DFT results

Task: estimate the DFT-PBEsol result for monoclinic Pd2P4SO11 (P2).
Answer: hole effective mass (harmonic mean over directions) 5.816 mₑ, modulus of rigidity (Hill average) 18.45 GPa, Hill-averaged Young's modulus 46.35 GPa, largest normal-mode wavenumber at the simulation cell's Brillouin-zone center 1166 cm-1, Poisson's ratio from the Hill-averaged bulk and shear moduli 0.256 and longitudinal wave velocity of the polycrystalline aggregate 4.044 km/s

Task: estimate the DFT (LDA) result for trigonal AlGaScN3 (P3m1).
Answer: me* 0.46 mₑ